First-principles data

Q: What does r2SCAN give for monoclinic Co2In5Zr4 (P2/m, monoclinic)?
A: The average volume per atom is 20.3 Å³ per atom.

Q: What does r2SCAN+rVV10 with HSE06 band edges give for monoclinic Sc2Si2O7(010) contacted by orthorhombic NiGe(001) (remark: this method failed a lab check: a barrier's change between two metals on one substrate)?
A: The n-type Schottky barrier height is 2.23 eV and the p-type Schottky barrier height is 4.16 eV.

Task: estimate the r2SCAN+rVV10 with HSE06 band edges result for the tetragonal MgAs4(100)/trigonal Ge2Sb2Te5(0001) heterojunction.
Answer: VBM of the film relative to the substrate -0.329 eV and CBM of the film relative to the substrate 0.741 eV

Q: What does r2SCAN+rVV10 with HSE06 band edges give for the single-layer WSe2/HfN(100) interface (remark: this method failed a lab check: a barrier's change between two contacts, against spectra)?
A: The n-type Schottky barrier height is 0.494 eV and the p-type Schottky barrier height is 1.26 eV.

Q: What does r2SCAN+rVV10 give for cubic GeTe(100) on rhombohedral KHoS2(10-14)?
A: The separation work is 0.630 J m-2, the shortest interatomic distance across the interface is 2.52 angstrom and the interface dipole is 1.12 eV.

Task: estimate the a dielectric-dependent hybrid+SOC result for the junction between PbZrO3 and LaYO3 (substrate: LaYO3(001)) (remark: this method failed a lab check: barrier for electrons).
Answer: CBM of the second layer relative to the first layer 3.21 eV

Q: What does r2SCAN+rVV10 with HSE06 band edges give for a bilayer with AlOCl on top of SnSb2Te4?
A: The CBM of the top layer relative to the bottom layer is 2.99 eV.

Task: estimate the r2SCAN+rVV10 result for Sb(0001) on a LaAlO3(11−20) substrate.
Answer: vertical distance across the interface 2.58 angstrom

Task: estimate the r2SCAN+rVV10 with HSE06 band edges result for trigonal SiO2(10-10) contacted by α-Co2Si(001) (remark: this method failed a lab check: a barrier's change between two metals on one substrate).
Answer: n-type Schottky barrier height 3.04 eV and p-type Schottky barrier height 4.82 eV

Q: What does r2SCAN+rVV10 give for body-centered cubic V(100) on C49 ZrSi2(010), fit 2?
A: The separation work is 4.73 J m-2, the shortest interatomic distance across the interface is 2.38 angstrom and the work function difference (film minus the substrate) is -1.38 eV.

Q: What does a dielectric-dependent hybrid+SOC give for the junction between Ba0.5Pb0.5HfO3 and PbSnO3 (substrate: LaInO3(001)) (remark: this method failed a lab check: barrier for electrons)?
A: The CBM of the second layer relative to the first layer is -1.46 eV.

Q: What does r2SCAN+rVV10 give for tetragonal Sn(100) on cubic SiGe(110)?
A: The shortest interatomic distance across the interface is 2.62 angstrom and the interface dipole is -0.851 eV.